When InVTe3 (#12) is calculated with r2SCAN+rVV10, the magnetic moment per atom is 0.00 μB per atom.

When Au2SbI (#11) is calculated with r2SCAN+rVV10, the magnetic moment per atom is 0.00 μB per atom.